Simulation summary

1. VAl$_3$ (space group I4/mmm), D022 structure, in shear on (001) along [110], other stresses relaxed: r²SCAN (remark: run without spin, though a magnetic state lies lower at the highest stress; past the first instability in r2SCAN) shortest interatomic distance d(V–Al) at the highest stress for pairs that were neighbours before straining 2.64 Å, longest V-Al distance at maximum stress among pairs that are neighbours in the undeformed lattice 3.15 Å, minimum Al–Al distance at maximum stress among atoms that are neighbors in the unstrained crystal 2.55 Å, maximum Al-Al distance at maximum stress among pairs that are neighbors at zero strain 3.10 Å